- In3AlAs4 (P-43m), interstitial Ru, an ordered alloy: DD-RSH-CAM (remark: a lower state may be missing; this method missed its lab check on levels) 0–0 transition energy for hole capture starting from charge state 0 0.60 eV
- monoclinic ordered In0.125Al0.875N (Cm, No. 8), Ta substitutional on In, alloy with an ordered atomic arrangement: DD-RSH-CAM 0–0 transition energy for hole capture starting from charge state +1 3.88 eV, relaxation energy for hole capture in charge state +1 0.75 eV, mean energy of the phonons coupled to hole capture by a centre of charge +1 91 meV, lower limit on the Huang–Rhys factor for hole capture by a center of charge +1 8.3, crossing-point barrier for nonradiative multiphonon hole capture by the center in charge state +1 3.23 eV, Eem (radiative h⁺ capture, initial charge +1) 3.12 eV